Computed values

We ran binary-encounter-Bethe (BEB) theory on Hartree-Fock orbitals with an ωB97M-V threshold on gaseous Ta(SiMe3)F4 (name: tetrafluoro(trimethylsilyl)tantalum) (remark: not checked against measurements; Hartree-Fock's electronic state may differ from DFT's) and found that its maximum total electron-impact ionization cross section is 18.1 Å² and its electron energy at which the ionization cross section peaks is 88 eV. When an In atom (neighbours O at 2.06, 2.08, 2.15, 2.31 and 2.35 Å; nearest metal Zn at 2.94 Å; 5.23 Å from the defect) at an O vacancy (charge +1; the missing O was bonded to 2 In and 3 Zn; nearest metals Zn at 1.9 Å, In at 2.2 Å, Zn at 2.4 Å, Zn at 2.6 Å and In at 2.6 Å) in a-In-Zn-O (cation ratio In:Zn = 1:1) is calculated with HSE06 on r2SCAN geometries (remark: not checked against measurements; a learned potential made the glass; it may ionize in a larger cell; this method's Ga and In couplings were 30 to 70% too small in two measured radicals; the isotropic part lacks core polarization; this form is never the stable one in HSE06), the isotropic hyperfine parameter a for In-115 is 71.4 MHz, the ¹¹⁵In A-tensor principal value (smallest by absolute value) is 70.3 MHz, the ¹¹⁵In hyperfine interaction along the principal axis of second-strongest coupling is 70.7 MHz and the principal value of A(¹¹⁵In) with the largest magnitude is 73.3 MHz. We ran RPBE ΔSCF on r2SCAN+rVV10 geometries on a surface Ni atom (bonded to 4 Si, and to F of the adsorbate; 0.2 Å above the adsorbate-free surface's top heavy atom) beside reacted MoF6 (split into F4Mo (on Ni and Si) and 2 × F (on Si)) on clean NiSi(010) surface (indexed in Pnma with b as the shortest axis) (θ = 0.89 nm⁻²) (remark: its lab check passed, but had no case like this; the thin slab distorts; the surface is metastable, as it has a lower form; its calibration, in a metal, may not carry over; other products may be lower) and found that its BE(Ni 2p3/2) relative to the Fermi edge with single-line experimental calibration is 853.05 eV. When Pca2₁ HfO2 with 6.25% Si on the cation sites (film orientation (001), +1% biaxial strain, Hf30Si2O64 simulation cell, one quasi-random structure) is calculated with r2SCAN+rVV10 (remark: not checked against measurements; the polar phase is strongly distorted), the a lattice parameter is 5.323 angstrom, the lattice constant b is 5.037 angstrom and the cell parameter c is 4.996 angstrom. When the Mo_Ga defect in GaSb is calculated with HSE, the distance between Mo and its nearest neighbor Sb in the +1 charge state is 2.66 angstrom, the off-centre displacement of the Mo atom at charge +1 is 0.16 angstrom, the distance between Mo and its nearest neighbor Sb in the 0 charge state is 2.66 angstrom and the off-centre displacement of the Mo atom at charge 0 is 0.06 angstrom. When one CO molecule in SiO2 glass of ordinary density modelled by the bond-switching method (transition-state structure in the ring of 7 Si and 7 O forming one cell's limiting constriction, whose centre lies 2.36 Å from the nearest atom of the undistorted network, shortest contact 2.57 Å from guest C to host O) is calculated with r2SCAN+rVV10 (remark: the glass is a bond-switching model), the q_Bader(molecule) is -0.02 e, the intramolecular bond length is 1.140 angstrom, the maximum atomic displacement of the glass is 0.17 angstrom and the strain energy E_strain of the host glass is 0.13 eV. We ran r2SCAN on HSE06 geometries on the (Ga_Si + Sn_Si) complex in Si (charge 0, spin 1/2, about C3v symmetry, nucleus: Si with 3 Si at 2.34 to 2.35 Å and 1 Sn at 2.53 Å, 2.53 Å from the atom with the most spin, mean of 3 alike) (remark: probably depends on the cell's size) and found that its net spin within the atom's Voronoi cell is 0.022 electrons. When an O atom (neighbours In at 2.12 Å (which has 5 O), In at 2.17 Å (6 O), In at 2.17 Å (5 O)) in a-In-Ga-O (cation ratio In:Ga = 3:1) (no defects, quench #3, broadening = 1 eV, energy calibrated to expt. ZnO peak) is calculated with r2SCAN with half a core hole (remark: not checked against measurements; a learned potential made the glass), the O K-edge absorption cross section at the 1st of 4 peaks is 1.34 Mb, the X-ray absorption cross-section σ at the 2nd of 4 O K-edge peaks is 0.85 Mb, the peak absorption cross section σ_peak at the oxygen K edge (3rd peak out of 4) is 0.75 Mb and the O K-edge absorption cross section at the 4th of 4 peaks is 0.42 Mb. When a C atom (bonded to 3 H and N; one of 6 alike) of intact adsorbed SiH(NMe2)3 on bare α-Al2O3(0001) (coverage 0.73 per nm²) is calculated with HSE06 ΔSCF on r2SCAN+rVV10 geometries (remark: not checked against measurements), the C 1s BE shift relative to C coordinated to 3 H and one N in tris(dimethylamino)silane (TDMAS) vapor is 0.41 eV. We ran r2SCAN+rVV10 on the etch step *AsH + HCl(g) → Cl (on 2 Ga) + *AsH-H (HCl splitting its H-Cl bond) on GaAs(100)-(2×2), ending in As dimers with one H each (cell area 1.28 nm²) and found that its d(As–H) of the new bond in the product is 1.52 angstrom. When the gas-phase dissociative electron attachment e⁻ + ZnCl2(NHMe2) → ZnCl(NHMe2)⁻ (as loosely held pieces) + Cl is calculated with r2SCAN-D4//ωB97X-D3(BJ) (remark: not checked against measurements), the reaction threshold energy from thermochemistry at 0 K is 3.04 eV. When the gas-phase dissociative ionization e⁻ + BCl(NEtMe) → B(NEtMe) + Cl⁺ + 2 e⁻ is calculated with B2GP-PLYP-D3(BJ)//ωB97X-D3(BJ) (remark: not checked against measurements), the reaction threshold energy from thermochemistry at 0 K is 16.67 eV.